## Hf0.5Zr0.5O2:(Sr,Ta) in the polar Pca2₁ phase, on 6.25% and 12.5% of cation sites respectively, stress-free, one quasi-random Hf13Zr13Ta4Sr2O64 cell, uniform polarization reversal through the tetragonal structure
r2SCAN+rVV10 results
remark: this method missed its lab check; real films switch at far lower fields
intrinsic coercive field for forward switching, from the steepest slope of the energy path: 8.8 MV/cm
intrinsic Ec from the steepest slope of the path (backward): 13.8 MV/cm

## polar orthorhombic HfO2 (space group 29) with cation-site Er at 6.25% and compensating O vacancies on 1.56% of the O sublattice, (111) film at 0% biaxial strain, one quasi-random Hf30Er2O63 cell, uniform polarization reversal through the tetragonal structure
r2SCAN meta-GGA results
remark: the same calculation in r2SCAN+rVV10 missed its lab check; real films switch at far lower fields
intrinsic coercive field for forward switching, from the steepest slope of the energy path: 14.7 MV/cm
intrinsic Ec from the steepest slope of the path (backward): 13.4 MV/cm

## polar orthorhombic ZrO2 (space group 29) with cation-site Ca at 6.25% and compensating O vacancies on 3.12% of the O sublattice, (001) film at 0% biaxial strain, one quasi-random Zr30Ca2O62 cell, uniform polarization reversal with oxygen crossing the cation planes, through Pbcm
DFT (PBEsol) results
remark: the same calculation in r2SCAN+rVV10 missed its lab check; the polar phase is strongly distorted; real films switch at far lower fields
intrinsic coercive field for forward switching, from the steepest slope of the energy path: 15.9 MV/cm
intrinsic Ec from the steepest slope of the path (backward): 19.4 MV/cm

## polar o-ZrO2 with 12.5% of the cations replaced by Ce, (111) film at +2% biaxial strain, one quasi-random Zr28Ce4O64 cell, uniform polarization reversal with oxygen crossing the cation planes, through Pbcm
DFT (PBEsol) results
remark: the same calculation in r2SCAN+rVV10 missed its lab check; real films switch at far lower fields
intrinsic coercive field for forward switching, from the steepest slope of the energy path: 14.1 MV/cm
intrinsic Ec from the steepest slope of the path (backward): 14.2 MV/cm

## Hf0.5Zr0.5O2:(Y,W) in the polar Pca2₁ phase, on 12.5% and 6.25% of cation sites respectively, stress-free, one quasi-random Hf13Zr13Y4W2O64 cell, uniform polarization reversal with oxygen crossing the cation planes, through Pbcm
r2SCAN+rVV10 results
remark: this method missed its lab check; real films switch at far lower fields
intrinsic coercive field for forward switching, from the steepest slope of the energy path: 17.6 MV/cm
intrinsic Ec from the steepest slope of the path (backward): 19.7 MV/cm

## polar orthorhombic (Pca21) ZrO2 with Mg on 3.12% of the cation sites and Ta on 6.25% of the cation sites, stress-free, one quasi-random Zr29Ta2MgO64 cell, uniform polarization reversal with oxygen crossing the cation planes, through Pbcm
r2SCAN meta-GGA results
remark: the same calculation in r2SCAN+rVV10 missed its lab check; real films switch at far lower fields
intrinsic coercive field for forward switching, from the steepest slope of the energy path: 14.4 MV/cm
intrinsic Ec from the steepest slope of the path (backward): 14.6 MV/cm

## polar orthorhombic HfO2 (space group 29) with cation-site La at 6.25% and compensating O vacancies on 1.56% of the O sublattice, (111) film at -1% biaxial strain, one quasi-random Hf30La2O63 cell, uniform polarization reversal with the polar and spacer layers swapping roles
DFT (PBEsol) results
remark: the same calculation in r2SCAN+rVV10 missed its lab check; real films switch at far lower fields
intrinsic coercive field for forward switching, from the steepest slope of the energy path: 10.1 MV/cm
intrinsic Ec from the steepest slope of the path (backward): 9.0 MV/cm

## wurtzite Al0.75Sc0.25N with Hf on 6.25% of the cation sites and compensating vacancies on 2.08% of the cation sites, (0001) film at -2% biaxial strain, one quasi-random Al32Sc12Hf3N48 cell, uniform polarization reversal through the layered hexagonal structure
DFT (PBEsol) results
remark: the same calculation in r2SCAN+rVV10 missed its lab check; real films switch at far lower fields
intrinsic coercive field for forward switching, from the steepest slope of the energy path: 24.6 MV/cm
intrinsic Ec from the steepest slope of the path (backward): 24.4 MV/cm

## (Zn, Si)-codoped w-Al0.67Sc0.33N with Zn on 2.08% and Si on 2.08% of cation sites, stress-free, one quasi-random Al30Sc16SiZnN48 cell, uniform polarization reversal through the layered hexagonal structure
DFT (PBEsol) results
remark: the same calculation in r2SCAN+rVV10 missed its lab check; real films switch at far lower fields
intrinsic coercive field for forward switching, from the steepest slope of the energy path: 9.1 MV/cm
intrinsic Ec from the steepest slope of the path (backward): 8.5 MV/cm

## (Be, Ge)-codoped w-AlN with Be on 25% and Ge on 25% of cation sites, stress-free, one quasi-random Al24Be12Ge12N48 cell, uniform polarization reversal through the layered hexagonal structure
r2SCAN+rVV10 results
remark: this method missed its lab check; real films switch at far lower fields
intrinsic coercive field for forward switching, from the steepest slope of the energy path: 37.4 MV/cm
intrinsic Ec from the steepest slope of the path (backward): 36.8 MV/cm

## polar orthorhombic (Pca21) ZrO2 with Ga on 3.12% of the cation sites and V on 3.12% of the cation sites, stress-free, one quasi-random Zr30GaVO64 cell, uniform polarization reversal through the tetragonal structure
r2SCAN+rVV10 results
remark: this method missed its lab check; real films switch at far lower fields
intrinsic coercive field for forward switching, from the steepest slope of the energy path: 8.0 MV/cm
intrinsic Ec from the steepest slope of the path (backward): 6.6 MV/cm

## wurtzite GaN alloyed with In at 8.33% of the cation sites, (0001) film at -2% biaxial strain, one quasi-random Ga44In4N48 cell, uniform polarization reversal through the layered hexagonal structure
r2SCAN+rVV10 results
remark: this method missed its lab check; real films switch at far lower fields
intrinsic coercive field for forward switching, from the steepest slope of the energy path: 53.9 MV/cm
intrinsic Ec from the steepest slope of the path (backward): 53.7 MV/cm

## polar orthorhombic ZrO2 (space group 29) with cation-site Nd at 6.25% and compensating O vacancies on 1.56% of the O sublattice, (001) film at +2% biaxial strain, one quasi-random Zr30Nd2O63 cell, uniform polarization reversal through the tetragonal structure
r2SCAN+rVV10 results
remark: this method missed its lab check; the tetragonal structure is distorted; real films switch at far lower fields
intrinsic coercive field for forward switching, from the steepest slope of the energy path: 19.1 MV/cm
intrinsic Ec from the steepest slope of the path (backward): 9.9 MV/cm

## Hf0.5Zr0.5O2:(Sc,P) in the polar Pca2₁ phase, on 3.12% and 3.12% of cation sites respectively, stress-free, one quasi-random Hf15Zr15ScPO64 cell, uniform polarization reversal through the tetragonal structure
r2SCAN+rVV10 results
remark: this method missed its lab check; the tetragonal structure is distorted; real films switch at far lower fields
intrinsic coercive field for forward switching, from the steepest slope of the energy path: 49.5 MV/cm
intrinsic Ec from the steepest slope of the path (backward): 30.0 MV/cm

## polar orthorhombic Hf0.5Zr0.5O2 (space group 29) with cation-site Sr at 3.12% and compensating O vacancies on 1.56% of the O sublattice, (111) film at +3% biaxial strain, one quasi-random Zr16Hf15SrO63 cell, uniform polarization reversal with the polar and spacer layers swapping roles
r2SCAN+rVV10 results
remark: this method missed its lab check; real films switch at far lower fields
intrinsic coercive field for forward switching, from the steepest slope of the energy path: 10.9 MV/cm
intrinsic Ec from the steepest slope of the path (backward): 10.3 MV/cm

## polar orthorhombic ZrO2 (space group 29) with cation-site Tm at 6.25% and compensating O vacancies on 1.56% of the O sublattice, stress-free, one quasi-random Zr30Tm2O63 cell, uniform polarization reversal with oxygen crossing the cation planes, through Pbcm
r2SCAN+rVV10 results
remark: this method missed its lab check; real films switch at far lower fields
intrinsic coercive field for forward switching, from the steepest slope of the energy path: 15.3 MV/cm
intrinsic Ec from the steepest slope of the path (backward): 14.0 MV/cm